Computed values

crystal, symmetry, system, method, result
Au3BaBi3, "P6_3/m, No. 176", "neutral V_Au, 28-atom supercell", DFT (r2SCAN), mean outward shift of the defect site's first shell of neighbours -0.056 Å; largest shift of a host atom 0.144 Å
Ni3PtSb4Sr2, "P-4m2, No. 115", "neutral Pt_Sb (site 2 of 3), 30-atom supercell", optB88-vdW, density of states within about 0.4 eV of the Fermi level 0.613 states/eV per atom